First-principles data

## In3GaTe2SeS (Cm, #8)
HSEsol results
calculated band-gap energy: 1.1 eV

## In4PAsSb2 (Cm, #8)
HSE06 hybrid DFT results
calculated band-gap energy: 0.0 eV

## YGa3Al2N6 (P-4m2, #115)
LAK results
calculated band-gap energy: 2.4 eV

## Cs3KRb2Au3Cl3 (Cm, #8)
MS-B86bl results
calculated band-gap energy: 3.3 eV